{"compound": "baddeleyite-type hafnia", "system": "Co incorporated on the Hf sublattice, total spin moment of 5 μB in the 0 charge state and 4 μB in the -1 charge state", "method": "HISS + one-dimensional multiphonon theory with HSE06 coupling", "remark": "the same atoms are lower as another defect; the host also self-traps holes; near or past the s-wave limit, so it only shows fast capture; such values missed their lab check badly, and real capture can be far faster", "direct MPE hole capture cross section at room temperature (initial charge -1) [cm²]": 9e-13}